DFT results

| Formula | Case | Theory | Remark | Initial-state O 1s binding-energy shift (relative to its element's mean in the defect-free film) [eV] | Initial-state O 1s binding-energy shift (relative to the same atom without the defect) [eV] |
|---|---|---|---|---|---|
| InGaZnO4 (amorphous) | O atom (bonded to 3 In and 1 Ga; 3.80 Å from the defect) at interstitial H (charge -1; as a hydroxyl; nearest metals Zn at 2.4 Å, Zn at 2.5 Å, In at 2.6 Å, Zn at 3.0 Å and Ga at 3.4 Å) | r²SCAN | not checked against measurements; a learned potential made the glass; metals trap two of the electrons, and in HSE06 such forms are almost never as stable as charge +1; without the cell's charged background, about 0.2 eV higher per unit of positive charge; with the core hole its sign may differ | -0.09 | -0.10 |